First-principles data

Calculations on LaErS3 (space group P2_1/m, #11) with r2SCAN yield a mh* (16° from a*) of 0.44 m_0, a hole effective mass along b of 1.1 m_0 and a hole effective mass at 16° from the c axis of 1.6 m_0. Calculations on Li4CaB10O16(OH)4 (space group Pnc2) with r2SCAN yield a hole effective mass along b of 4.6 m_0, a mh* (∥ a) of 5.4 m_0 and an effective mass of holes in the c direction of 9.3 m_0. With r2SCAN+U+rVV10, we obtain for CsDyVBr6 (space group P312, #149) a hole effective mass mh* in the (001) plane of 26 m_0. With r2SCAN+rVV10, we obtain for Cs2LaTa6O3Br15 (space group P-31c, #163) a hole effective mass mh* in the (001) plane of 32 m_0 and an effective mass of holes in the c direction of 16 m_0. With r2SCAN+rVV10, we obtain for C10H11Br3N4NiO (space group P-1, #2) an effective mass of holes at 13° to the ac-plane normal of 5.8 m_0 and a hole effective mass at 13° from the a axis of 8.0 m_0. Calculations on NaBaPdF6 (space group C2) with r2SCAN yield a hole effective mass at 21° from [10−1] of 12 m_0 and a hole effective mass along b of 22 m_0. With r2SCAN+rVV10, we obtain for C16H24Br4N2Zn (space group P1, #1) a hole effective mass at 2° from the a axis of 3.8 m_0 and a hole effective mass at 17° from the normal to the ab plane of 39 m_0. With r2SCAN+rVV10, we obtain for ThSe2 (space group Pnma, #62) an effective mass of holes in the c direction of 0.38 m_0, a hole effective mass along b of 0.57 m_0 and a mh* (∥ a) of 0.93 m_0. Calculations on Cs2Rb2HgP2 (space group R-3m, #166) with r2SCAN+rVV10 yield a hole effective mass mh* in the (001) plane of 2.0 m_0 and an effective mass of holes in the c direction of 14 m_0. With r2SCAN+rVV10, we obtain for CuPt-ordered InAs0.5P0.5 (space group R3m, #160) a hole effective mass mh* in the (001) plane of 0.32 m_0 and an effective mass of holes in the c direction of 0.97 m_0. Calculations on RbMgFeF6 (space group Imma) with r2SCAN+U yield a mh* (∥ a) of 11 m_0. With r2SCAN, we obtain for HfTiRh2Bi2 (space group Pm) a hole effective mass at 21° from the a axis of 0.66 m_0, a hole effective mass along b of 0.68 m_0 and an effective mass of holes in the [101] direction of 0.68 m_0. With r2SCAN+rVV10, we obtain for C16H26Cu2N4O12 (space group P-1) a hole effective mass at 4° from [101] of 34 m_0. Calculations on ordered Cs1.5Rb0.5SeO3 (space group P-3m1, #164) with r2SCAN+rVV10 yield a hole effective mass mh* in the (001) plane of 10 m_0 and an effective mass of holes in the c direction of 2.3 m_0. With r2SCAN, we obtain for Sr3Al2MoO9 (space group P-3m1) a hole effective mass mh* in the (001) plane of 1.2 m_0 and an effective mass of holes in the c direction of 6.6 m_0. Calculations on Np(PO4)F (space group P2_1/c, #14) with r2SCAN yield a hole effective mass at 2° from the a axis of 21 m_0, a hole effective mass at 2° from the normal to the ab plane of 27 m_0 and a hole effective mass along b of 48 m_0.